First-principles data

intermetallic IrPt in R-3m | r2SCAN | average DOS within approximately ±0.2 eV of the Fermi level: 1.261 states/eV per atom | mean carrier speed at the Fermi energy: 5.032 10⁵ m/s | isotropic shear modulus μ (Hill approximation): 137.0 GPa | VRH Young's modulus: 360.4 GPa | relative energy E_rel (reference: I41/amd structure): 18.30 meV per atom | polycrystalline Poisson's ratio ν (Hill average): 0.315
uranium silver germanide (UAg2Ge2) in I4/mmm | LDA | average DOS within approximately ±0.2 eV of the Fermi level: 1.748 states/eV per atom | spin polarization near the Fermi level: 74.45 % | largest on-site spin moment: 2.210 μB
SrIrGaO6 in P312 | rSCAN (remark: doubtful: the average over energy may be far from the value at the Fermi level itself, and can even change the other way) | average DOS within approximately ±0.2 eV of the Fermi level: 0.703 states/eV per atom
NbMo2S3Se3 in P3m1, +0.5% uniaxial strain along [1-100] | rev-vdW-DF2 | average DOS within approximately ±0.2 eV of the Fermi level: 0.317 states/eV per atom | total energy per atom referenced to zero strain: 0.224 meV per atom | stress along the uniaxial loading direction (positive for tension): 0.823 GPa
B11 TiAu, +2% biaxial strain in (001), no Poisson relaxation | LDA | average DOS within approximately ±0.2 eV of the Fermi level: 0.572 states/eV per atom | mean carrier speed at the Fermi energy: 3.723 10⁵ m/s | total energy per atom referenced to zero strain: 14.83 meV per atom | mean in-plane normal stress in the tension-positive convention: 7.045 GPa
TiMoS3Se in R3m | r²SCAN+rVV10 | average DOS within approximately ±0.2 eV of the Fermi level: 0.344 states/eV per atom
YNi3Si2 in P6/mmm | LDA | average DOS within approximately ±0.2 eV of the Fermi level: 0.778 states/eV per atom
intermetallic TiNiCo2 in P4/mmm | SOGGA11 | average DOS within approximately ±0.2 eV of the Fermi level: 1.169 states/eV per atom | mean carrier speed at the Fermi energy: 2.144 10⁵ m/s | spin polarization near the Fermi level: -18.15 % | largest on-site spin moment: 0.658 μB | magnetocrystalline anisotropy K per atom (K > 0 for an easy axis): 0.013 meV per atom | Ku: 0.188 MJ/m³
intermetallic FeNiAl2 in P4/mmm | PBEsol | average DOS within approximately ±0.2 eV of the Fermi level: 0.564 states/eV per atom | mean carrier speed at the Fermi energy: 3.062 10⁵ m/s
intermetallic Ir6NiRu in Cmmm, (001) biaxial strain, ε = -1.2% | PBEsol (remark: doubtful: the average over energy may be far from the value at the Fermi level itself, and can even change the other way) | average DOS within approximately ±0.2 eV of the Fermi level: 1.104 states/eV per atom
HfNbSe2Te2 in C2/m | r²SCAN+rVV10 | average DOS within approximately ±0.2 eV of the Fermi level: 0.462 states/eV per atom
Sb3Se4 in R-3m, uniaxially strained by -2.4% along [11-20] | HSE06+D3(BJ) | average DOS within approximately ±0.2 eV of the Fermi level: 0.230 states/eV per atom
TiTe3 in P4/mmm, +2% biaxial strain in the (110) plane, other dimensions held | PBEsol | average DOS within approximately ±0.2 eV of the Fermi level: 1.005 states/eV per atom | mean carrier speed at the Fermi energy: 4.190 10⁵ m/s | spin polarization near the Fermi level: 65.97 % | largest on-site spin moment: 1.515 μB | mean in-plane normal stress in the tension-positive convention: 2.814 GPa
vanadium zinc aluminum carbide (V4ZnAlC2) in P-6m2, uniaxial ε_[1-100] = +3%, ε⊥ = 0 | PBEsol | average DOS within approximately ±0.2 eV of the Fermi level: 0.558 states/eV per atom | total energy per atom referenced to zero strain: 11.01 meV per atom | stress along the uniaxial loading direction (positive for tension): 9.859 GPa
barium niobium tin oxide (Ba2NbSnO6) in P4/mmm | AM05 | average DOS within approximately ±0.2 eV of the Fermi level: 0.416 states/eV per atom
GdAgIn in P-62m | PBEsol | average DOS within approximately ±0.2 eV of the Fermi level: 0.548 states/eV per atom | spin polarization near the Fermi level: -15.83 % | largest on-site spin moment: 6.813 μB
BaTiH4 in R-3m | r2SCAN | average DOS within approximately ±0.2 eV of the Fermi level: 0.477 states/eV per atom | isotropic shear modulus μ (Hill approximation): 29.14 GPa | VRH Young's modulus: 75.06 GPa | elastic tensor component C11: 75.92 GPa | elastic tensor component C12: 34.37 GPa | elastic tensor component C13: 49.71 GPa
intermetallic HfFeIr6 in Fm-3m | MS1 (remark: not the ground state) | average DOS within approximately ±0.2 eV of the Fermi level: 1.011 states/eV per atom | spin polarization near the Fermi level: 36.39 % | largest on-site spin moment: 3.291 μB
zinc antimonide (Zn3Sb2) in C2/m, (010) biaxial strain, ε = +1.2% | PBEsol (remark: doubtful: the average over energy may be far from the value at the Fermi level itself, and can even change the other way) | average DOS within approximately ±0.2 eV of the Fermi level: 0.041 states/eV per atom
PtTaS2Se2 in C2/m, fixed HfTaS2Se2 cell | rev-vdW-DF2 | average DOS within approximately ±0.2 eV of the Fermi level: 0.624 states/eV per atom
intermetallic FeGa2Al6 in P-62m | PBEsol | average DOS within approximately ±0.2 eV of the Fermi level: 0.294 states/eV per atom | spin polarization near the Fermi level: 8.55 % | isotropic shear modulus μ (Hill approximation): 47.30 GPa | VRH Young's modulus: 120.9 GPa | elastic tensor component C11: 176.3 GPa | elastic tensor component C12: 62.23 GPa
TaNb3C4 in Pm-3m | LDA | average DOS within approximately ±0.2 eV of the Fermi level: 0.338 states/eV per atom
cobalt platinum nickel silicide (CoPtNiSi3) in Pmm2, uniaxially strained by -2.4% along [100] | LDA | average DOS within approximately ±0.2 eV of the Fermi level: 0.555 states/eV per atom
nickel germanide (NiGe2) in C2/m | PBEsol | average DOS within approximately ±0.2 eV of the Fermi level: 0.337 states/eV per atom